{"formula": "CaNb₂O₄", "sg": "Pbcm, No. 57", "case": "Cl substitutional on O (Cl_O), crystallographic site 4d, (x, y, z) = (0.49, 0.64, 0.25)", "xc": "r²SCAN with HSE06 band edges", "remark": "further charges may be stable", "(0/1-) acceptor level below the conduction band [eV]": 0.93}
{"formula": "wurtzite-derived Mg₂SbN₃", "sg": "Cmc2₁, No. 36", "case": "W substitutional on Sb (W_Sb)", "xc": "r²SCAN with HSE06 band edges", "remark": "further charges may be stable", "(1+/0) donor level below the conduction band [eV]": 0.10}
{"formula": "Ba₂BiO₄", "sg": "P1, No. 1", "case": "interstitial H (Hᵢ)", "xc": "r²SCAN with HSE06 band edges", "remark": "further charges may be stable", "(1+/1-) transition level below the conduction band [eV]": 0.16}
{"formula": "RbNa2BO3", "sg": "Pmmn", "case": "Pr on Na's site", "xc": "DD-RSH-CAM", "remark": "further charges may be stable; 4f levels left out", "(1+/0) donor level below the conduction band [eV]": 0.92}
{"formula": "BiScO3", "sg": "C2/c", "case": "Zr on Sc's site, site 4e at 0 0.25 0.25", "xc": "r²SCAN with HSE06 band edges", "(1+/0) donor level below the conduction band [eV]": 0.58}
{"formula": "BaTa₂V₂O₁₁", "sg": "R-3m, No. 166", "case": "O vacancy (Vac_O), Wyckoff 9d, x = 0.5, y = 0, z = 0.5", "xc": "DD-RSH-CAM", "remark": "further charges may be stable; By its imaginary polar vibration the perfect crystal would distort at 0 K, and these numbers are for the undistorted form", "(2+/1+) double donor level below the conduction band [eV]": 1.70}
{"formula": "α-SrAl₂O₄", "case": "Si substitutional on Al (Si_Al), at (0.22, 0.32, 0.71), Wyckoff 2a", "xc": "r²SCAN with HSE06 band edges", "remark": "further charges may be stable", "(1+/1-) transition level below the conduction band [eV]": 0.08}
{"formula": "Sr₃P₆O₆N₈", "sg": "P-3, No. 147", "case": "Er substitutional on Sr (Er_Sr), at (0, 0, 0), Wyckoff 1a", "xc": "r²SCAN with HSE06 band edges", "remark": "4f levels left out", "(1-/3-) transition level below the conduction band [eV]": 1.80}
{"formula": "CdSO4·H2O", "sg": "P21/c", "case": "interstitial H", "xc": "r²SCAN with HSE06 band edges", "(1+/1-) transition level below the conduction band [eV]": 1.53}
{"formula": "SrNb₂O₆", "sg": "P2₁/c, No. 14", "case": "antisite Nb on the Sr sublattice (Nb_Sr)", "xc": "r²SCAN with HSE06 band edges", "remark": "further charges may be stable", "(3+/2+) triple donor level below the conduction band [eV]": 1.10, "(2+/1+) double donor level below the conduction band [eV]": 0.56}
{"formula": "α-Bi₂Ti₄O₁₁", "case": "native Ti interstitial (Tiᵢ)", "xc": "r²SCAN with HSE06 band edges", "remark": "further charges may be stable", "(4+/0) transition level below the conduction band [eV]": 0.39}
{"formula": "Y3AlO6", "sg": "Cmc21", "case": "interstitial Y", "xc": "r²SCAN with HSE06 band edges", "(0/1-) acceptor level below the conduction band [eV]": 0.73}
{"formula": "Ruddlesden–Popper NaNdTiO₄", "sg": "P4/nmm, No. 129", "case": "Zr substitutional on Nd (Zr_Nd)", "xc": "DD-RSH-CAM", "remark": "further charges may be stable; The perfect crystal gains by a distortion that a defect or a carrier set off in another calculation, so it is probably unstable at 0 K, and these numbers are for the undistorted form; 4f levels left out", "(1+/0) donor level below the conduction band [eV]": 0.56}
{"formula": "Ba₃AlF₉", "sg": "Pnma, No. 62", "case": "Y substitutional on Ba (Y_Ba), 4c (0.17, 0.25, 0.54)", "xc": "r²SCAN with HSE06 band edges", "remark": "further charges may be stable", "(2-/3-) triple acceptor level below the conduction band [eV]": 0.40}
{"formula": "Sr5V3O12F", "sg": "P63/m", "case": "F vacancy", "xc": "DD-RSH-CAM", "(1+/0) donor level below the conduction band [eV]": 2.29}
{"formula": "Ba2TmNbO6", "sg": "Fm-3m", "case": "interstitial H", "xc": "r²SCAN with HSE06 band edges", "remark": "4f levels left out", "(1+/1-) transition level below the conduction band [eV]": 0.55}